Within rev-vdW-DF2, ordered W0.5Mo0.5O3 in Pm, No. 6 (+3.6% (001) biaxial strain, out-of-plane dimension fixed) is found to have a ΔE vs. the undeformed cell of 27.68 meV atom⁻¹ and a mean in-plane stress (negative in compression) of 8.825 GPa.
Within EAM (force field), the Fe-Pt-Pd-Ni compound Fe4PtPdNi2 in Pmm2, No. 25 ((100) in-plane biaxial strain of -1.5%) is found to have a ΔE vs. the undeformed cell of 2.031 meV atom⁻¹ and a mean in-plane stress (negative in compression) of -1.925 GPa.